Calculated properties

[HSEsol] Mg₆SSe₅ (C2/m), (010) facet, t_film = 11.5 Å: valence band maximum below the vacuum level = 5.6 eV
[r2SCAN] VTa₂O₆ (C2/m), (010) facet, t_film = 5.6 Å: CBM depth below vacuum = 2.5 eV
[SG4] InNiNb₄C₂ (P-6m2), (11-20) facet, t_film = 4.7 Å (remark: doubtful: it includes the strain energy of another functional's geometry): surface energy per unit area = 2.6 J m⁻²
[PBEsol] Cu₃Ba₂Se₂O₂ (I4/mmm): average volume per atom = 18 Å^3/atom
[PBEsol] copper sulphate (CuSO₄), 2D sheet: highest spin moment of any atom = 0.596 μB
[GFN1-xTB (tight binding)] NbSe2 (P63/mmc), Hf substituting for Nb (site 1 of 2), 1 in 12 (remark: doubtful: it relaxed to a cell whose proportions differ from the given one's by over 8%): N(E) within ~0.4 eV of EF = 1.040 states/eV per atom
[HSE06] AlNiS₂ (I-42d), (110) facet, t_film = 7.3 Å: highest spin moment of any atom = 0.977 μB
[HSE06] MgCN2 (P63/mmc), (11-20) surface, 8.1 Å film: CBM depth below vacuum = 1.6 eV
[HSE06] BiIn₅Ag₂Ni₂ (P3m1), substitutional gallium impurity at the indium site (Ga_In) (6-fold site), substitution level 1/15: ΔE_sub = -0.1 eV
[r2SCAN+rVV10] Pd (Fm-3m), (111) surface, 8.9 Å film (remark: doubtful: it includes the strain energy of another functional's geometry): surface energy per unit area = 1.9 J m⁻²; vs expt.: Pd (fcc, Fm-3m): mean surface energy = 2.1 J/m²
[PET-OMAD-S (machine-learned potential)] Ga₂PtCa (Cmcm), (001) facet, t_film = 10.4 Å: surface energy per unit area = 1.1 J m⁻²
[PBEsol+D3(BJ)] Cs₂AsP₂ (C2/m): E_f = -0.5 eV per atom
[LDA] Ca3Ir2Ge4 (C2/m), Co substituting for Ir, 1 in 8: N(E) within ~0.4 eV of EF = 0.435 states/eV per atom
[LDA] NbZrHf₂S₈ (Pm): N(E) within ~0.4 eV of EF = 0.324 states/eV per atom
[HSE06] CuNiYSi₂ (I-4m2), (100) facet, t_film = 5.9 Å (remark: doubtful: it includes the strain energy of another functional's geometry): surface energy per unit area = 1.9 J m⁻²
[r2SCAN] Ru₂O₅ (C2/m), (100) facet, t_film = 7.7 Å: vacuum work function = 5.7 eV